formula, space group, functional, result
tetragonal ZnGa₂AlAs₄, I4̄2m, r2SCAN meta-GGA, real part of the dielectric constant at a wavelength of 633 nm 4.9; dielectric loss factor ε″ at 633 nm wavelength 1.2
monoclinic TlIn₅S₆, P2₁/m, r2SCAN+rVV10, average net Bader charge per Tl atom 0.65 e; average net Bader charge per In atom 1.06 e; average net Bader charge per S atom -0.99 e
rhombohedral BaRh₂Cu, R3m, r2SCAN meta-GGA, Ba 5d partial density of states at the Fermi level per eV per Ba atom 0.13; Rh 4d partial density of states at the Fermi level per eV per Rh atom 1.35; Cu 3d partial density of states at the Fermi level per eV per Cu atom 0.21
monoclinic ErNiO₃, -, r2SCAN+U, average net Bader charge per Er atom 2.22 e; average net Bader charge per Ni atom 1.43 e; average net Bader charge per O atom -1.21 e